1. CoCl2(10-14) surface, reaction Co* + en(g) → Co(en)* (en = ethylenediamine) at a top Co atom (originally bonded to 5 Cl), 1.49 nm² supercell: r2SCAN+rVV10 (remark: not checked against measurements) reaction energy ΔE for taking up the ligand -1.95 eV
2. bare rutile SnO2(110), reaction Sn(Me2amd)* + H(Me2amd)(g) → Sn(Me2amd)2* + H* (on O) (Me2amd = N,N'-dimethylacetamidinate) at a top Sn atom (originally bonded to 5 O), 1.29 nm² cell: rev-vdW-DF2//r2SCAN+rVV10 (remark: not checked against measurements; a state may be metastable; sensitive to the slab's thickness) reaction energy ΔE for taking up the ligand -0.38 eV
3. HfF4(100) surface, reaction Hf* + PMe3(g) → Hf(PMe3)* at a top Hf atom (originally bonded to 6 F), 1.52 nm² supercell: r2SCAN+rVV10 (remark: not checked against measurements) reaction energy ΔE for taking up the ligand -1.80 eV
4. bare monoclinic HfO2(-111), reaction Hf* + CH3OH(g) → Hf(OCH3)* + H* (on O) at a top Hf atom (originally bonded to 6 O), 1.31 nm² cell: rev-vdW-DF2//r2SCAN+rVV10 (remark: not checked against measurements) reaction energy ΔE for taking up the ligand -1.60 eV
5. bare (0001) surface of α-Al2O3, reaction AlCl3* + PMe3(g) → AlCl3(PMe3)* at a top Al atom (originally bonded to 3 O), 1.37 nm² supercell: rev-vdW-DF2//r2SCAN+rVV10 (remark: not checked against measurements; a state may be metastable) reaction energy ΔE for taking up the ligand 1.09 eV
6. five-coordinate site of ScF3(100), reaction Sc* + F* + CH4(g) → Sc(CH3)* + HF(g) at a top Sc atom (originally bonded to 5 F), 1.62 nm² supercell: HSE06-D3(BJ)//r2SCAN+rVV10 (remark: not checked against measurements; a state may be metastable) reaction energy ΔE for taking up the ligand 2.92 eV
7. fluorinated anatase TiO2(101), with 10.3 F per nm², reaction Ti(acac)* + F* + Hacac(g) → Ti(acac)2* + HF(g) at a top Ti atom (originally bonded to 4 O and 2 F), 1.16 nm² supercell: HSE06-D3(BJ)//r2SCAN+rVV10 (remark: not checked against measurements; crowded by its periodic images) reaction energy ΔE for taking up the ligand 0.31 eV
8. fluorinated In2O3(111) surface of the bixbyite phase at a F coverage of 3.4 nm⁻², reaction In* + F* + Si(CH3)3(OCH3)(g) → In(OCH3)* + SiF(CH3)3(g) at a top In atom (originally bonded to 3 O and 3 F), 1.78 nm² supercell: ωB97M-V//r2SCAN+rVV10 (remark: not checked against measurements) reaction energy ΔE for taking up the ligand -0.50 eV